r2SCAN+rVV10 with HSE06 band edges predicts that a Sn substitutional on Sb in La₃SbS₆ (space group Cmc2₁, No. 36) (in the growth limit that most favours this defect) has an E_form (E_F at midgap) of 0.33 eV.
r2SCAN with HSE06 band edges predicts that K on Si's site in α-Si3N4 (space group P31c) (site 6c at 0.08 0.51 0) (remark: further charges may be stable) has a zero-phonon line (ZPL) for hole capture at q = -2 of 3.13 eV, a relaxation energy E_rel (hole capture, initial charge -2) of 1.97 eV, a ⟨ħω⟩ (h⁺ capture, initial q = -2) of 25 meV, a lower limit of the Huang-Rhys parameter for hole capture at q = -2 of 77.6, a classical activation energy for non-radiative capture of a hole by the defect with charge -2 of 0.17 eV and a vertical emission energy for radiative hole capture by the -2 state of 1.16 eV.
r2SCAN with HSE06 band edges predicts that an Al substitutional on Sn in ordered Sn₀.₈₇₅Ge₀.₁₂₅O₂ (space group Immm, No. 71) (Wyckoff site 2a, x = 0, y = 0, z = 0) (remark: further charges may be stable) has a (0/−) acceptor level above the valence band of 0.97 eV and a (0/−) acceptor level below the conduction band of 1.87 eV.
r2SCAN+rVV10 predicts that the (0001) surface of Gd2(C3H2O6)3·6H2O (space group R32) (ending in 3 H over 3 H, 3 O and Gd, from the bulk band edges) has an ionization potential of 6.3 eV.
HSE06 predicts that a Fe substitutional on Ac in AcSF (space group P4/nmm, No. 129) has a (+/0) donor level above the valence band of 0.21 eV, a (+/0) donor level below the conduction band of 2.71 eV, a (0/−) acceptor level above the valence band of 0.93 eV and a (0/−) acceptor level below the conduction band of 1.99 eV.
r2SCAN+rVV10 gives an AgCd₂InS₄(110) slab (space group I-42m, No. 121) (top layer AgInS₂, then Cd₂S₂, from the bulk band edges) an E_vac − E_CBM of 4.9 eV.
r2SCAN+rVV10 gives VO(PO₄) (space group P4/n, No. 85) a calculated E_g (monolayer) of 2.65 eV and a calculated E_g,dir (monolayer) of 2.68 eV.
r2SCAN with HSE06 band edges predicts that a Ge monovacancy in ordered Sn₀.₂₅Ge₀.₇₅O₂ (space group Immm, No. 71) (2b position, fractional coordinates 0, 0.5, 0.5, optimal growth conditions for forming the defect) (remark: further charges may be stable) has a defect formation energy of the +2 charge state for E_F at the valence band edge of 6.75 eV, a defect formation energy of the +1 charge state for E_F at the valence band edge of 6.95 eV, a defect formation energy of the 0 charge state for E_F at the valence band edge of 8.05 eV, a defect formation energy of the -1 charge state for E_F at the valence band edge of 9.92 eV, a defect formation energy of the -2 charge state for E_F at the valence band edge of 11.42 eV and a defect formation energy of the -3 charge state for E_F at the valence band edge of 13.14 eV.